{"compound": "In2PSb", "space_group": "P3m1", "system": "(11-20) surface, 8.9 Å film", "method": "PET-OMat-S+D3(BJ) (machine-learned potential)", "surface energy γ [J/m2]": 0.49}